Calculated properties

Task: estimate the MS-B86bl result for a (110)-oriented surface of NbVRu2 in #123 (8.2-Å-thick slab) (remark: doubtful: it includes the strain energy of another functional's geometry).
Answer: surface energy 2.81 J/m²

Q: What does HISS give for a (100)-oriented surface of CdC4N2H4Cl2 in #12 (5.8-Å-thick slab)?
A: The ionization energy is 7.64 eV.

Task: estimate the mBEEF result for Au(Fe) in MnFe2Al in #139 (site fraction 1/16) (remark: doubtful: the moment doesn't fit the electron count, so bands are partly filled on this k-mesh).
Answer: calculated gap between filled and empty levels 0.000 eV

Task: estimate the mBEEF result for In substituting for Ag (11-fold site) in YAg6Al4 in P-6m2 (1 in 18) (remark: doubtful: it includes the strain energy of another functional's geometry).
Answer: substitution energy 0.35 eV